With r2SCAN+rVV10, we obtain for orthorhombic BaMnSnSe<sub>4</sub> (barium manganese tin selenide) (Fdd2) a calculated band gap E<sub>g</sub> of 1.83 eV.
Calculations on monoclinic Fe-Rh-Ir compound Fe<sub>3</sub>Rh<sub>4</sub>Ir<sub>2</sub> (C2/m) with DFT-HSE06 yield a calculated band gap E<sub>g</sub> of 0.00 eV.
With DFT-HSE06, we obtain for tetragonal Al<sub>2</sub>GeTe<sub>4</sub> (I-4) a calculated band gap E<sub>g</sub> of 0.90 eV.
With DFT-HSE06, we obtain for monoclinic CsNb<sub>2</sub>PS<sub>10</sub> (Pc) a calculated band gap E<sub>g</sub> of 2.46 eV.
With DFT-HSE06, we obtain for hexagonal RbSrBO<sub>3</sub> (P6<sub>3</sub>/mmc) a calculated band gap E<sub>g</sub> of 4.84 eV.
Calculations on monoclinic Ba-Sr-Ca compound Ba<sub>2</sub>Sr<sub>5</sub>Ca<sub>2</sub> (C2/m) with DFT-r2SCAN yield a calculated band gap E<sub>g</sub> of 0.00 eV.
Calculations on orthorhombic CsHgPdF<sub>5</sub> (cesium mercury palladium fluoride) (Imma) with DFT-HSE06 yield a calculated band gap E<sub>g</sub> of 2.66 eV.
With DFT-HSE06, we obtain for rhombohedral SrZn(SeO<sub>4</sub>)<sub>2</sub> (R-3) a calculated band gap E<sub>g</sub> of 5.31 eV.